DFT results

monoclinic Mg4STe2Se [Pm] was studied in SevenNet-l3i5 (machine-learned potential), where its transverse speed of sound in a polycrystal equals 2.288 km/s and its elastic Debye temperature equals 246.6 K. Within PBEsol, CaMg2Se3 [Immm] is found to have a transverse speed of sound in a polycrystal of 2.977 km/s and an elastic Debye temperature of 351.6 K. Within PBEsol, SrSe3 [Pc] is found to have a transverse speed of sound in a polycrystal of 1.609 km/s and an elastic Debye temperature of 178.3 K. Within MACE-MPA-0 (machine-learned potential), tetragonal Zr-Pt-Cu-Ni compound Zr8Pt2CuNi [I4/mmm] is found to have a transverse speed of sound in a polycrystal of 2.545 km/s and an elastic Debye temperature of 315.0 K. orthorhombic In2Ga2As3Sb [Fmm2] was studied in PBEsol, where its transverse speed of sound in a polycrystal equals 2.324 km/s and its elastic Debye temperature equals 257.5 K. Within PET-OMat-S (machine-learned potential), orthorhombic V-Cu-Ag compound V3CuAg [Cmcm] is found to have a transverse speed of sound in a polycrystal of 2.333 km/s and an elastic Debye temperature of 324.4 K. monoclinic Y4S2TeSeH4 [C2/m] was studied in PBEsol, where its transverse speed of sound in a polycrystal equals 3.556 km/s and its elastic Debye temperature equals 463.6 K. monoclinic Na2LiSe3 (sodium lithium selenide) [Cm] was studied in PBEsol, where its transverse speed of sound in a polycrystal equals 1.506 km/s and its elastic Debye temperature equals 173.0 K. tetragonal Cd-Sn-Pb-Bi compound Cd2SnPbBi4 [I-4] was studied in PET-OMAD-S (machine-learned potential), where its transverse speed of sound in a polycrystal equals 1.107 km/s and its elastic Debye temperature equals 110.4 K. Within PBEsol, monoclinic Al2GaN2P [P2_1] is found to have a transverse speed of sound in a polycrystal of 4.559 km/s and an elastic Debye temperature of 637.6 K. Within PET-OMat-S (machine-learned potential), orthorhombic La-Ti-Co-Ir compound La2Ti4Co3Ir [Amm2] is found to have a transverse speed of sound in a polycrystal of 1.838 km/s and an elastic Debye temperature of 233.4 K. Within PBEsol, orthorhombic Y2ScInN4 (yttrium scandium indium nitride) [Pmmm] is found to have a transverse speed of sound in a polycrystal of 4.390 km/s and an elastic Debye temperature of 612.4 K. Within PET-OMat-S (machine-learned potential), monoclinic W-Ni-Pt compound WNi2Pt2 [C2/m] is found to have a transverse speed of sound in a polycrystal of 2.365 km/s and an elastic Debye temperature of 329.9 K. triclinic In3ZnAsS4 [P1] was studied in HSE06, where its transverse speed of sound in a polycrystal equals 2.136 km/s and its elastic Debye temperature equals 237.9 K. orthorhombic RuIrMn2Y2Ge4 [C222] was studied in PET-OMat-S (machine-learned potential), where its transverse speed of sound in a polycrystal equals 2.639 km/s and its elastic Debye temperature equals 337.6 K. cubic Ni-Au-In compound Ni3AuIn8 [Pm-3m] was studied in PET-OMAD-S (machine-learned potential), where its transverse speed of sound in a polycrystal equals 1.937 km/s and its elastic Debye temperature equals 237.6 K.